At the SevenNet-l3i5 (machine-learned potential) level, the (11-20) wurtzite GaSb surface in #186 (thickness t = 8.6 Å) shows a γ_surf of 0.39 J/m^2.